Calculated properties

Q: What does B3LYP-D4/C-PCM with 12 explicit outer waters give for aqueous [SiF3(OH)2]⁻ (trigonal bipyramidal, singlet)?
A: The mean distance from silicon to the coordinated fluorine atoms is 1.698 Å, the mean Si–O(hydroxido) bond length is 1.659 Å, the number of H-bonds donated to outer-shell waters is 2 and the nHB accepted from outer-shell waters is 5.

Task: estimate the B3LYP-D4/C-PCM with 12 explicit outer waters result for the aqueous species SiO₂F(OH)²⁻ (tetrahedral configuration, multiplicity 1).
Answer: mean distance from silicon to the coordinated fluorine atoms 1.648 Å, average Si–O(oxo) bond length 1.600 Å, mean Si–O(hydroxido) bond length 1.669 Å, number of H-bonds donated to outer-shell waters 1 and nHB accepted from outer-shell waters 7

Task: estimate the B3LYP-D4/C-PCM with 12 explicit outer waters result for aqueous-phase [SiF₂(OH)₂(H₂O)] (singlet trigonal-bipyramidal complex).
Answer: mean distance from silicon to the coordinated fluorine atoms 1.671 Å, mean Si–O(hydroxido) bond length 1.652 Å, mean Si–O(water) bond distance 1.851 Å, number of H-bonds donated to outer-shell waters 4 and nHB accepted from outer-shell waters 4